r2SCAN predicts that the Ag_Pt defect (next to 12 Pt) in Pt7Mg [Fm-3m] (1 in 28) has a substitution energy of 0.5 eV.